When ordered Al₀.₈Ga₀.₂N [Immm] (biaxially strained by -3.6% in the (001) plane, cell otherwise fixed) is calculated with r2SCAN meta-GGA, the static εr is 16.8. When Cu₂LiPSe₄ [I4̄2m] is calculated with DFT (PBEsol) (remark: doubtful), the static εr is 12.5. When KLi₂RbTe₄Zr [P2] is calculated with r2SCAN meta-GGA, the static εr is 10.1. When Ba₂Lu₄O₉Sr [R3] is calculated with r2SCAN meta-GGA, the static εr is 22.0. When MgCN₂ (magnesium cyanamide) [P6₃/mmc] (shear strain of +2.25% between the [11̄00] and [0001] directions) is calculated with r2SCAN meta-GGA, the static εr is 8.1. When BaO₆PdSrZr [F4̄3m] is calculated with r2SCAN+D3(BJ), the static εr is 26.7. When IrNaS₂ [P3̄m1] is calculated with GAM, the static εr is 12.1. We ran DFT (PBEsol) on KH [P63/mmc] and found that its static εr is 7.2. In the lab, BiNbO4 (Pnna) shows a static permittivity of 41.5 (ceramic, microwave, with 0.4 wt% B2O3 sintering aid, sintered 960 C). When BiNbO₄ (bismuth niobate) [P2/c] is calculated with DFT (PBEsol), the static εr is 51.4. When BrF₂Na [P6₃/mmc] is calculated with r2SCAN meta-GGA, the static εr is 6.3. We ran DFT (PBEsol) on MgZn4SeTe4 [Imm2] (+1.2% uniaxial strain along [001]) (remark: doubtful) and found that its static εr is 10.8. When wurtzite-stannite copper zinc silicon sulfide (ε_[001] = +0.75%, uniaxial) is calculated with r2SCAN meta-GGA, the static εr is 8.8. We ran r2SCAN meta-GGA on BeZn5SSe5 [Pm] and found that its static εr is 9.1. We ran DFT (PBEsol) on ordered LaBr₂I₀.₅Cl₀.₅ [Amm2] (at a pressure of 1 GPa) and found that its static εr is 9.5. When GeRb₂SeTe [P2₁/m] (same cell size and shape as K₂GeSeTe) is calculated with r2SCAN meta-GGA, the static εr is 11.0. As measured, CeO2 (Fm-3m) has a static permittivity of 26 (cubic). When ceria (CeO₂) is calculated with r2SCAN+D3(BJ), the static εr is 27.8. When SrAl₂O₄ (strontium aluminate) [Pnma] is calculated with r2SCAN+D3(BJ), the static εr is 12.0. When SrSeO₄ (strontium selenate) [I4₁/a] (under biaxial strain of -2.25% in the (001) plane) is calculated with DFT (PBEsol), the static εr is 10.1. When Ca₄Cl₅Sb [Immm] is calculated with r2SCAN meta-GGA, the static εr is 9.7. We ran DFT-LDA on BaSr3S4 [P4/mmm] and found that its static εr is 12.7. We ran r2SCAN meta-GGA on KNa₂OPS₃ [Cm] (under biaxial strain of +3% in the (001) plane) and found that its static εr is 7.7. When K2NaH2F [Cm] (-1.2% biaxial strain in the (001) plane) is calculated with DFT (PBEsol), the static εr is 16.7. In experiments on AlN (P63mc), the static permittivity is 8.7 (ceramic, 298 K, at 1 kHz). We ran DFT (PBEsol) on wurtzite aluminum nitride [P6₃mc] and found that its static εr is 8.6. We ran r2SCAN meta-GGA on InVO₄ (indium vanadate) [I4₁/a] and found that its static εr is 20.0. We ran r2SCAN+D3(BJ) on Rb₂S₄SnSr [I4̄2m] and found that its static εr is 8.0. As measured, unstrained CdS (P63mc) has a static permittivity of 9.02 (single crystal, 300 K, component for shear acoustic mode). We ran DFT (PBEsol) on zinc-blende cadmium sulfide [F4̄3m] (shear strain of +2.25% between the [001] and [110] directions) (remark: doubtful) and found that its static εr is 9.9. We ran r2SCAN meta-GGA on BaIn₂O₄ [I4₁/amd] and found that its static εr is 10.7. When KLi₃S₄Ti [P4̄3m] is calculated with DFT (PBEsol), the static εr is 5.6. When BrK₂O₆Y [Fm3̄m] (same cell size and shape as K₂YO₆I) is calculated with r2SCAN meta-GGA (remark: doubtful), the static εr is 26.9. When ordered Cs₀.₅K₀.₅Br [R3̄m] (at a pressure of 3 GPa) is calculated with r2SCAN meta-GGA, the static εr is 4.3. We ran DFT (PBEsol) on In₂Mg₂O₅ [R3m] (+3% uniaxial deformation along [0001], cell otherwise fixed) and found that its static εr is 14.9. When GaGeKS₃Se [P1] is calculated with DFT (PBEsol), the static εr is 8.2.